Calculated properties

Crystal  Symmetry  Method  Cell volume per atom [Å^3/atom]
SbSeCl  No. 166  optB86b-vdW  28.5
Ca5Cu2O4Cl6  I4/mmm  r2SCAN+rVV10  18.7